* intermetallic TiMo (Cmmm), uniaxial [010] strain of +1%: GGA-PBE min. optical phonon freq. at Γ (imag. as negative) 165.7 1/cm